First-principles data

- Co1 Ni5(100) slab [Cmmm], 10.4 Å thick layer: HSEsol (remark: doubtful: the run may have ended in a false, metastable or unconverged electronic or spin state) work function Φ 4.48 eV
- Cu1 Ge2 Hf1(101) slab [P4/nmm], 6.9 Å thick layer: LDA work function Φ 5.08 eV
- Cu1 P1 Y1(110) slab [I4_1md], 4.1 Å thick layer: mTASK work function Φ 2.59 eV
- Co6 Fe1 Mn5(010) slab [Cmmm], 17.9 Å thick layer: r2SCAN+rVV10 work function Φ 4.50 eV
- Pb6 Se5(010) slab [C2/m], 19.0 Å thick layer: r²SCAN work function Φ 4.16 eV
- Cu4 Mn1 Se4(001) slab [I-42m], 5.6 Å thick layer: BLYP work function Φ 4.15 eV
- YCuZn [P-62m], (10-10) surface, 18.3 Å film: r²SCAN work function Φ 3.22 eV
- Cl2 O2 Os1, Cl-site F (F_Cl) in a sheet, 1 of 8 replaced: GGA-PBEsol (remark: doubtful) work function Φ 6.95 eV
- Ga2 Mg6 N1(111) slab [Fm-3m], 9.9 Å thick layer: GGA-PBEsol work function Φ 3.75 eV
- Co4 Ir5(110) slab [I4/mmm], 11.0 Å thick layer: r²SCAN (remark: not the ground state) work function Φ 4.91 eV
- C2 Ga2 Mo3 Ti1(11-20) slab [P3m1], 4.5 Å thick layer: r2SCAN+D3(BJ)-ATM work function Φ 3.87 eV
- Ag1 Au8 Zn6, (0001)-oriented film, ~11 Å thick, indexed on the ordered crystal's axes, outermost Au replaced by Cu: HSE06 (remark: doubtful: the k-mesh, or the interpolation on it, may be too coarse) work function Φ 4.45 eV
- Al1 Au2 Ba1 Ga1(100) slab [I-4m2], 4.5 Å thick layer: WC work function Φ 3.29 eV
- Ni3 Rh1, (100)-oriented film, film thickness ca. 8 Å, {0001} surface in the underlying hexagonal setting, Fe substitution at the outermost Ni positions: GGA-PBEsol work function Φ 5.22 eV
- Al3 Co1 Cu1 Ni1(110) slab [P4mm], 8.1 Å thick layer: SOGGA work function Φ 4.76 eV
- Mo2 Ru3 W1(11-20) slab [P-6m2], 8.2 Å thick layer: GAM work function Φ 4.01 eV
- TaIr2 [Cmmm], (010) surface, 6.0 Å film: SCAN+rVV10 work function Φ 5.24 eV
- lithium ozonide (LiO3) [Imm2], (010) facet, 5.0 Å thick layer: optB88-vdW (remark: doubtful) work function Φ 6.64 eV
- ZrRh3Ge2 [P63/mmc], (10-10) surface, 7.3 Å film: GGA-PBEsol work function Φ 4.73 eV
- Cu3 Sn1(311) slab [Pm-3m], 10.3 Å thick layer: r²SCAN work function Φ 4.48 eV
- Rh1 Ru5, (100)-oriented film, ~12 Å thick ({10-11} of the parent hexagonal lattice): GGA-PBEsol work function Φ 5.19 eV
- Cu1 Ge2 Pd8(001) slab [Immm], 5.7 Å thick layer: SOGGA work function Φ 5.07 eV
- S6 Sc5 Y1(010) slab [C2/m], 16.5 Å thick layer: LDA work function Φ 3.37 eV
- Al5 Ni4 Ta1(110) slab [P4/mmm], 4.0 Å thick layer: r²SCAN work function Φ 4.60 eV
- Cu2 Hf1(11-20) slab [P6/mmm], 10.6 Å thick layer: optB88-vdW work function Φ 4.59 eV
- B4 Co2 Ta1(001) slab [Immm], 6.2 Å thick layer: v2-sregTM work function Φ 5.07 eV
- S1 Sc1 Zr1(100) slab [P4/nmm], 9.0 Å thick layer: r2SCAN+SOC work function Φ 3.21 eV
- P2 Ru2 Tb1(100) slab [I4/mmm], 6.0 Å thick layer: GGA-PBEsol work function Φ 4.14 eV
- AlB2-type magnesium diboride(10-11) slab [P6/mmm], 10.6 Å thick layer: r2SCAN+rVV10 work function Φ 3.57 eV
- Ga1 O4 Rh1(110) slab [I4_1md], 11.2 Å thick layer: OFR2 work function Φ 7.01 eV
- Al1 Pd2 Sb1 Zr2(110) slab [I-42d], 6.6 Å thick layer: HISS+SOC (remark: doubtful) work function Φ 3.83 eV
- Nb2 Ni1 S4 Se2 [C2/m], isolated sheet, 2 monolayers: r²SCAN work function Φ 5.47 eV